Computed values

ZrAlZn (No. 107) by PET-MAD-S 1.6 (machine-learned potential) → E_form -0.34 eV atom⁻¹
KIrSe2 (No. 160) by r²SCAN → E_form -0.77 eV atom⁻¹
MgGeN2 (magnesium germanium nitride) (No. 8) by SevenNet-l3i5+D3(BJ) (machine-learned potential) → E_form -0.64 eV atom⁻¹
NaKF2 (No. 166) by PBEsol+D3(BJ) → E_form -2.93 eV atom⁻¹
Au2AgZn (No. 65) by DFT-LDA → E_form -0.13 eV atom⁻¹
TiMo3CN3 (No. 156) by RPA@r2SCAN → E_form -0.63 eV atom⁻¹
Mg3PtGa3Ge2 (No. 189) by HSE → E_form -0.41 eV atom⁻¹
BaMgSe2O6 (No. 148) by SevenNet-0+D3(BJ) (machine-learned potential) → E_form -1.86 eV atom⁻¹
BaMg4Ge3 (P4/mmm) by DFT-LDA → E_form -0.45 eV atom⁻¹
LiAgIn2S4 (No. 82) by HSE → E_form -0.82 eV atom⁻¹
AgCuO2 (No. 47) by GGA-PBEsol → E_form -0.39 eV atom⁻¹
Sr3BN3 (No. 123) by rev-vdW-DF2 (remark: doubtful: it includes the strain energy of another functional's geometry) → E_form -1.08 eV atom⁻¹
GdAgO2 (No. 166) by SevenNet-0 (machine-learned potential) → E_form -2.23 eV atom⁻¹
BSe (boron monoselenide) (No. 166) by rev-vdW-DF2 → E_form -0.16 eV atom⁻¹
NbB2 (R-3m) by r2SCAN-L → E_form -0.27 eV atom⁻¹ [measured: NbB2 (P6/mmm): formation enthalpy = -60 kcal/mol (298 K)]
MAX-phase V2GaN by GGA-PBEsol → E_form -0.90 eV atom⁻¹